First-principles data

| Crystal | Symmetry | Method | Result |
|---|---|---|---|
| Cd5In6Al4S20 | I-4 | r2SCAN+rVV10 | shear modulus 20 GPa; Young's modulus 50 GPa |
| L12 YPd3 | Pm-3m | r2SCAN | net moment 0.00 μB/atom |